Simulation summary

post-reaction complex of the gas-phase protolysis Al(N(CH$_3$)$_2$)3 + HBr → Al(N(CH$_3$)$_2$)2Br + HN(CH$_3$)$_2$, singlet state by ωB97X-D3(BJ) → H-N distance (bond that the reaction forms) 1.02 Å, H-N Mayer bond order (bond that the reaction forms) 0.94
transition state of the gas-phase addition Mo((CH3)3CN)2Cl2 + NH3 → Mo((CH3)3CNH)((CH3)3CN)(NH2)Cl2, singlet reaction channel by ωB97X-D3(BJ) → H-N distance (breaking bond) 1.46 Å, H-N Mayer bond order (breaking bond) 0.34, Mo-N distance (forming bond) 2.21 Å, Mo-N Mayer bond order (forming bond) 0.65, H-N distance (forming bond) 1.20 Å, H-N Mayer bond order (forming bond) 0.51
an intermediate of the gas-phase silylation Hf(N(CH3)2)4 + SiH2Cl2 → Hf(N(CH3)2)3(SiHCl2) + HN(CH3)2, singlet, whose only reacting bonds are the old Hf-N and the new H-N by ωB97X-D3(BJ) → H-N distance (bond that the reaction forms) 1.02 Å, H-N Mayer bond order (bond that the reaction forms) 0.91